[LDA] trigonal La2Ir6Zn intermetallic (P-3m1, No. 164): density of states within about 0.4 eV of the Fermi energy = 0.911 states/eV per atom
[HSE06] tetragonal nickel zinc antimonide Ni12ZnSb3 (P4/mmm, No. 123), Ag atom occupying a Ni lattice site (AgNi) (site 3 of 5), 8.33% Ag substitution: density of states within about 0.4 eV of the Fermi energy = 0.405 states/eV per atom
[HSE06+D3(BJ)] TaSn3Se8 (P-3m1): density of states within about 0.4 eV of the Fermi energy = 0.164 states/eV per atom
[PBEsol] orthorhombic ordered PtGe0.5Si0.5 (Pmma, No. 51): density of states within about 0.4 eV of the Fermi energy = 0.189 states/eV per atom
[PBEsol] monoclinic Ag3SbTe4 (C2/m, No. 12), neutral Ag-on-Te antisite defect (AgTe) (next to 4 Ag and 2 Sb), 24-atom host supercell: density of states within about 0.4 eV of the Fermi energy = 0.416 states/eV per atom
[HSE06] triclinic Ta2Mo3S5Se5 (P1, No. 1), Sb atom occupying a Mo lattice site (SbMo) (next to 4 S and 2 Se), substituted fraction x = 1/6: density of states within about 0.4 eV of the Fermi energy = 0.246 states/eV per atom
[PBEsol] monoclinic In5GaAs2Sb4 (Pm, No. 6): density of states within about 0.4 eV of the Fermi energy = 0.495 states/eV per atom
[PBEsol] Ga2AlN2As (P3m1), S substituting for As (next to 1 Al and 3 Ga), 12.5% S: density of states within about 0.4 eV of the Fermi energy = 0.138 states/eV per atom
[optPBE-vdW] tetragonal TaRh2Ni intermetallic (P4/mmm, No. 123), neutral Rh-on-Ni antisite defect (RhNi), 32-atom host supercell: density of states within about 0.4 eV of the Fermi energy = 0.664 states/eV per atom
[r2SCAN] hexagonal Fe3Sn intermetallic (P6_3/mmc, No. 194), Pt atom occupying a Fe lattice site (PtFe), substituted fraction x = 1/18: density of states within about 0.4 eV of the Fermi energy = 0.511 states/eV per atom, spin polarisation near the Fermi level = -29.49 %, total spin moment m_s of the cell = 44.21 μ_B, largest single-site spin moment (m_max) = 2.726 μ_B
[r2SCAN] rhombohedral Hf2V3Pt intermetallic (R-3m, No. 166), neutral Pt vacancy (Vac_Pt), 24-atom host supercell: density of states within about 0.4 eV of the Fermi energy = 0.990 states/eV per atom
[HSE06] Sn2Pt3S3Se7 (P3m1), In substituting for Sn (next to 6 Se), 1 in 6: density of states within about 0.4 eV of the Fermi energy = 0.136 states/eV per atom
[r2SCAN] tetragonal Hf4NiSn intermetallic (P4/mcc, No. 124): density of states within about 0.4 eV of the Fermi energy = 0.967 states/eV per atom
[PBEsol] cubic Y12Ni6Sn intermetallic (Im-3, No. 204), Pd atom occupying a Ni lattice site (PdNi), substituted fraction x = 1/12: density of states within about 0.4 eV of the Fermi energy = 0.835 states/eV per atom
[PBEsol] orthorhombic Ti5NbIr6 intermetallic (Immm, No. 71), neutral N interstitial (N_i), 24-atom host supercell (remark: doubtful: the average over energy may be far from the value at the Fermi level itself, and can even change the other way): density of states within about 0.4 eV of the Fermi energy = 0.511 states/eV per atom
[OFR2] tetragonal calcium cobalt carbide CaCoC (P4/nmm, No. 129): density of states within about 0.4 eV of the Fermi energy = 0.410 states/eV per atom
[r2SCAN] monoclinic lanthanum rhodium gallium silicide La3Rh18Ga2Si10 (C2, No. 5), dopants on nearby sites: density of states within about 0.4 eV of the Fermi energy = 0.362 states/eV per atom, pair interaction energy E_int (negative values indicate attraction) = 0.003 eV
[PBEsol] tetragonal TiNi6Al intermetallic (P4/mmm, No. 123): density of states within about 0.4 eV of the Fermi energy = 0.789 states/eV per atom
[SOGGA11] trigonal ordered WVS2.5Te1.5 (P3m1, No. 156), neutral W vacancy (Vac_W) (next to 6 Te), 36-atom host supercell (remark: doubtful): density of states within about 0.4 eV of the Fermi energy = 0.500 states/eV per atom, spin polarisation near the Fermi level = -2.11 %, total spin moment m_s of the cell = 0.335 μ_B, largest single-site spin moment (m_max) = 0.745 μ_B
[HSE06] hexagonal Ca5Bi3 intermetallic (P6_3/mcm, No. 193), As atom occupying a Bi lattice site (AsBi), substituted fraction x = 1/12: density of states within about 0.4 eV of the Fermi energy = 0.227 states/eV per atom
[HSEsol] Ta4CoP (P4/mcc), neutral Co vacancy, 24-atom cell: density of states within about 0.4 eV of the Fermi energy = 0.556 states/eV per atom
[r2SCAN+SOC] tetragonal RhPdGa intermetallic (I4mm, No. 107), neutral Rh-on-Ga antisite defect (RhGa), 27-atom host supercell: density of states within about 0.4 eV of the Fermi energy = 0.739 states/eV per atom
[r2SCAN] hexagonal SrMgCu2 intermetallic (P6_3/mmc, No. 194), neutral Cu vacancy (VCu), 32-atom host supercell: density of states within about 0.4 eV of the Fermi energy = 0.469 states/eV per atom
[HSE06+D3(BJ)] Mo3VS4Te4 (Pm), Cl substituting for Te (site 3 of 4), 1 in 8: density of states within about 0.4 eV of the Fermi energy = 0.239 states/eV per atom
[PBEsol] Cu10Sn3 (P63/m), Pb substituting for Sn, 1 in 6: density of states within about 0.4 eV of the Fermi energy = 0.236 states/eV per atom
[LDA] tetragonal calcium iridium gallium silicide Ca2Ir2GaSi (P4mm, No. 99), neutral O interstitial (O_i), 24-atom host supercell: density of states within about 0.4 eV of the Fermi energy = 0.402 states/eV per atom
[r2SCAN] Heusler MnFe2Si, Zn atom occupying a Mn lattice site (ZnMn), substituted fraction x = 1/8 (remark: doubtful): density of states within about 0.4 eV of the Fermi energy = 0.551 states/eV per atom, spin polarisation near the Fermi level = 69.57 %, total spin moment m_s of the cell = 19.01 μ_B, largest single-site spin moment (m_max) = 2.947 μ_B
[r2SCAN+SOC] triclinic zirconium titanium molybdenum carbide Zr2TiMoC4 (P-1, No. 2): density of states within about 0.4 eV of the Fermi energy = 0.324 states/eV per atom
[OFR2] trigonal barium silicide (P-3m1, No. 164), neutral Ba vacancy (VBa), 27-atom host supercell: density of states within about 0.4 eV of the Fermi energy = 0.379 states/eV per atom
[TM] cubic IrCo7 intermetallic (Fm-3m, No. 225): density of states within about 0.4 eV of the Fermi energy = 1.140 states/eV per atom, spin polarisation near the Fermi level = -53.38 %, largest single-site spin moment (m_max) = 1.879 μ_B
[r2SCAN] Co5Pt2Pd (I4/mmm), Ni substituting for Co (next to 8 Co and 4 Pt), 1 in 20: density of states within about 0.4 eV of the Fermi energy = 0.868 states/eV per atom, spin polarisation near the Fermi level = -69.08 %, total spin moment m_s of the cell = 43.22 μ_B, largest single-site spin moment (m_max) = 2.124 μ_B
[HISS] Sc4Pt3Ag (R-3m), W substituting for Sc (8-fold site), 1 in 16: density of states within about 0.4 eV of the Fermi energy = 0.483 states/eV per atom